Calculated properties

Task: estimate the BEEF-vdW result for Cu2GeSe3 [Fdd2] (at 2 GPa).
Answer: density of states within about 0.4 eV of the Fermi level 0.148 states/eV per atom

Task: estimate the DFT-HSE06 result for TaTi2Si3C6 [P3m1, #156].
Answer: density of states within about 0.4 eV of the Fermi level 0.189 states/eV per atom

Q: What does DFT-HSE06 give for Ti2CoNiGe2 [Pmc2_1, #26]?
A: The density of states within about 0.4 eV of the Fermi level is 0.435 states/eV per atom.

Q: What does DFT-PBEsol give for MnAu2Al [Pmmm, #47] (keeping the MnAu2Ga lattice)?
A: The density of states within about 0.4 eV of the Fermi level is 0.515 states/eV per atom and the largest spin moment on one atom is 3.712 μB.

Task: estimate the DFT-r2SCAN result for Ta5VPt2 [P-4m2] (spins alternating (001) planes).
Answer: density of states within about 0.4 eV of the Fermi level 0.895 states/eV per atom and largest spin moment on one atom 1.066 μB

Task: estimate the SOGGA result for TiSn3S2Se4Te2 [P3m1, #156] (keeping the TiMo3S2Se4Te2 lattice).
Answer: density of states within about 0.4 eV of the Fermi level 0.620 states/eV per atom

Task: estimate the DFT-PBEsol result for Hf5Ga3 [P6_3/mcm, #193].
Answer: density of states within about 0.4 eV of the Fermi level 0.765 states/eV per atom

Task: estimate the vdW-DF-cx result for CaPbCu4O6 [Pmm2, #25].
Answer: density of states within about 0.4 eV of the Fermi level 0.323 states/eV per atom

Task: estimate the v2-sregTM result for Y2Hf3TiRh6 [I4mm, #107].
Answer: density of states within about 0.4 eV of the Fermi level 0.752 states/eV per atom

Q: What does EV93 give for Fe6In2SnSb [P-6m2, #187] (spin polarization neglected)?
A: The density of states within about 0.4 eV of the Fermi level is 2.062 states/eV per atom.

Task: estimate the DFT (LDA) result for ordered YAs0.5Sb0.5 [P-6m2, #187].
Answer: density of states within about 0.4 eV of the Fermi level 0.205 states/eV per atom

Task: estimate the DFT-PBEsol result for ZrNbCAs [P-3m1] (P-3m1 order with 15% unlike pairs).
Answer: density of states within about 0.4 eV of the Fermi level 0.382 states/eV per atom

Q: What does DFT-PBEsol give for MnRuZnGa [F-43m, #216] (noncollinear tetrahedral spin configuration)?
A: The density of states within about 0.4 eV of the Fermi level is 0.760 states/eV per atom, the largest spin moment on one atom is 2.806 μB and the energy relative to the parallel start is 204.8 meV per Mn atom.

Task: estimate the r2SCAN+SOC result for U2Cu4As5 [I4/mmm, #139].
Answer: density of states within about 0.4 eV of the Fermi level 0.542 states/eV per atom, largest spin moment on one atom 1.958 μB and largest orbital moment on one atom, in size 1.434 μB

Q: What does DFT (LDA) give for NbMoSe4 [R3m, #160] (at 8 gigapascals)?
A: The density of states within about 0.4 eV of the Fermi level is 0.369 states/eV per atom.

Task: estimate the rev-vdW-DF2 result for Pt2Ni3CoAl6 [Amm2].
Answer: density of states within about 0.4 eV of the Fermi level 0.473 states/eV per atom, spin polarisation near the Fermi level -3.63 % and largest spin moment on one atom 0.402 μB

Task: estimate the DFT-r2SCAN result for TaWS5 [C2/c, #15].
Answer: density of states within about 0.4 eV of the Fermi level 0.496 states/eV per atom

Task: estimate the DFT-HSE06 result for Zr6FeCd5 [Immm] (on the lattice of Zr6FeZn5).
Answer: density of states within about 0.4 eV of the Fermi level 0.335 states/eV per atom

Q: What does WC give for CrCu2 [I4/mmm, #139]?
A: The density of states within about 0.4 eV of the Fermi level is 0.671 states/eV per atom and the largest spin moment on one atom is 2.950 μB.

Q: What does GAM give for Zr6AlGa2N3 [C2/m, #12]?
A: The density of states within about 0.4 eV of the Fermi level is 0.391 states/eV per atom.

Q: What does r2SCAN+D3(BJ) give for NbW3S5Te3 [P3m1, #156]?
A: The density of states within about 0.4 eV of the Fermi level is 0.270 states/eV per atom.

Task: estimate the LAK result for TaSTe [F-43m, #216].
Answer: density of states within about 0.4 eV of the Fermi level 0.716 states/eV per atom

Q: What does DFT-HSE06 give for Ti2Al3Ir3 [R-3m, #166]?
A: The density of states within about 0.4 eV of the Fermi level is 0.277 states/eV per atom, the shear modulus (Hill average) is 121.0 GPa, the Young's modulus (Hill average) is 300.6 GPa, the elastic constant C11 is 385.6 GPa, the elastic constant C12 is 99.76 GPa and the elastic constant C13 is 96.10 GPa.

Task: estimate the DFT-PBEsol result for Ba3ScMn2O9 [P-3m1, #164] (remark: not the ground state).
Answer: density of states within about 0.4 eV of the Fermi level 0.415 states/eV per atom, spin polarisation near the Fermi level 80.52 % and largest spin moment on one atom 2.022 μB

Task: estimate the DFT-HSE06 result for PtTi [C2/m].
Answer: density of states within about 0.4 eV of the Fermi level 0.741 states/eV per atom

Q: What does DFT-PBEsol give for LiZrPdGa [P-43m, #215]?
A: The density of states within about 0.4 eV of the Fermi level is 0.278 states/eV per atom.

Task: estimate the DFT (LDA) result for WReS4 [P-3m1, #164].
Answer: density of states within about 0.4 eV of the Fermi level 0.519 states/eV per atom

Task: estimate the r2SCAN+D3(BJ)-ATM result for ordered Zr0.5Ti1.5B [P-1, #2] (-0.75% (100) biaxial strain).
Answer: density of states within about 0.4 eV of the Fermi level 0.671 states/eV per atom, energy relative to the unstrained cell 1.666 meV/atom and mean in-plane stress, positive in tension -2.623 GPa

Task: estimate the DFT-PBEsol result for Sc6CrIr5 [Immm, #71] (at 6 gigapascals).
Answer: density of states within about 0.4 eV of the Fermi level 0.504 states/eV per atom, spin polarisation near the Fermi level -40.72 % and largest spin moment on one atom 2.714 μB

Task: estimate the WC result for TiV2NbO8 [P2/m, #10] (at 7.5 gigapascals).
Answer: density of states within about 0.4 eV of the Fermi level 0.494 states/eV per atom, spin polarisation near the Fermi level 89.71 % and largest spin moment on one atom 1.027 μB

Task: estimate the DFT-r2SCAN result for CrPd5Te [P4/mmm, #123] (at 16 gigapascals).
Answer: density of states within about 0.4 eV of the Fermi level 0.622 states/eV per atom and largest spin moment on one atom 3.611 μB

Task: estimate the optB88-vdW result for ordered Hf0.5Ti0.5Fe2 [P-3m1, #164] (remark: doubtful).
Answer: density of states within about 0.4 eV of the Fermi level 0.986 states/eV per atom, spin polarisation near the Fermi level -11.22 % and largest spin moment on one atom 1.823 μB